Simulation summary

wurtzite-structure Al$_{0.75}$Sc$_{0.25}$N with 16.7% of its cation sites occupied by Ga, (0001) film at +3% biaxial strain, one quasi-random Al28Sc12Ga8N48 cell, uniform polarization reversal through the layered hexagonal structure / r2SCAN+rVV10 / P$_{s}$ along c (ΔP/2) 100.9 μC/cm² / mean anion travel with respect to the cation sublattice 0.947 Å / anion effective charge Z$_{eff}$ averaged over its displacement -3.11 e